Task: estimate the DFT (LDA) result for ordered Pt5Si0.5Ge0.5 in P-1 (remark: doubtful: it includes the strain energy of another functional's geometry).
Answer: energy of formation -0.2 eV/atom

Task: estimate the PBEsol+D3 result for AuSiAs in R3m.
Answer: energy of formation 0.0 eV/atom

Task: estimate the mBEEF result for FrNa4Br5 in Immm.
Answer: energy of formation -1.8 eV/atom

Q: What does PET-OMat-S (machine-learned potential) give for Sn3Ge3Se2Te4 in Cm?
A: The energy of formation is -0.2 eV/atom.

Task: estimate the DFT-r2SCAN result for HfMnGa in I4mm.
Answer: energy of formation -0.1 eV/atom

Task: estimate the DFT-PBEsol result for ZrMoZn4 in F-43m.
Answer: energy of formation -0.2 eV/atom

Q: What does DFT-HSE06 give for CaLa2GeN in P4/mmm?
A: The energy of formation is -1.0 eV/atom.

Q: What does SOGGA11 give for RuSi4P4 in P1?
A: The energy of formation is -0.5 eV/atom.

Q: What does DFT-HSE06 give for ordered CdSe0.8Te0.2 in R3m?
A: The energy of formation is -0.7 eV/atom.

Q: What does DFT-PBEsol give for CaPdAlSi2 in I-4m2?
A: The energy of formation is -0.7 eV/atom.

Task: estimate the r2SCAN+SOC result for AgAlTe2 in Pmn21.
Answer: energy of formation -0.3 eV/atom

Q: What does SCAN+rVV10 give for CsYTe2 in P-3m1?
A: The energy of formation is -1.6 eV/atom.

Task: estimate the PET-MAD-S 1.6 (machine-learned potential) result for CaPd2As4 in I4/mmm.
Answer: energy of formation -0.4 eV/atom

Q: What does r2SCAN+D3(BJ) give for Hf2SnSe4Te2 in C2/m?
A: The energy of formation is -1.0 eV/atom.

Task: estimate the DFT-HSE06 result for Cd7Se6Te in R3m.
Answer: energy of formation -0.7 eV/atom

Task: estimate the PET-OMAD-S (machine-learned potential) result for MgRhCu2 in I-4m2.
Answer: energy of formation -0.1 eV/atom

Q: What does DFT (LDA) give for Ba2CuS3 in Immm?
A: The energy of formation is -1.7 eV/atom.

Task: estimate the DFT-HSE06 result for MgZrPdGa in F-43m (remark: doubtful: it includes the strain energy of another functional's geometry).
Answer: energy of formation -0.7 eV/atom

Task: estimate the DFT-r2SCAN result for Ag2SnSTe2 in Cmc21.
Answer: energy of formation -0.2 eV/atom

Task: estimate the DFT-PBEsol result for LaAlF6 in Fm-3m.
Answer: energy of formation -3.8 eV/atom

Q: What does DFT-r2SCAN give for VFe2Ni9 in Immm (remark: doubtful)?
A: The energy of formation is -0.1 eV/atom.

Task: estimate the r2SCAN+D3(BJ)-ATM result for KTlO2 in P63/mmc.
Answer: energy of formation -1.2 eV/atom

Task: estimate the DFT-r2SCAN result for BaNbNO2 in P4mm.
Answer: energy of formation -2.5 eV/atom

Q: What does HSE06+D3(BJ) give for BiGaTe3 in Cmc21?
A: The energy of formation is -0.3 eV/atom.

Q: What does DFT-PBEsol give for MnFe2Co3 in P4/mmm?
A: The energy of formation is 0.0 eV/atom.

Q: What does DFT-r2SCAN give for Li4CuBr5 in R3m?
A: The energy of formation is -1.5 eV/atom.

Q: What does DFT-HSE06 give for LaCoNiB2 in I-4m2?
A: The energy of formation is -0.3 eV/atom.

Task: estimate the DFT-PBEsol result for HfTiAsP in P-6m2.
Answer: energy of formation -1.2 eV/atom

Task: estimate the vdW-DF2 result for Ga3BNAs3 in Amm2.
Answer: energy of formation -0.1 eV/atom

Q: What does vdW-DF2 give for MgAg2GeS4 in I-42m?
A: The energy of formation is -0.7 eV/atom.

Task: estimate the DFT (LDA) result for MnGaAl2 in I4/mmm.
Answer: energy of formation -0.2 eV/atom

Q: What does DFT-HSE06 give for AlTaO4 in C2/m?
A: The energy of formation is -3.1 eV/atom.